Computed values

Task: estimate the r²SCAN result for an O atom (bonded to 1 In and 2 Ga; 2.48 Å from the defect) at interstitial H (charge -1; as a hydroxyl; nearest metals Ga at 2.5 Å, Ga at 2.6 Å, Zn at 2.6 Å, Ga at 2.8 Å and Zn at 2.9 Å) in a-InGaZnO4 (cooling rate 270 K/ps) (remark: such values missed their lab check; a learned potential made the glass; it may ionize in a larger cell; metals trap two of the electrons, and in HSE06 such forms are almost never as stable as charge +1).
Answer: ¹⁷O quadrupole coupling constant (C_Q) 4.97 MHz and EFG asymmetry parameter η 0.36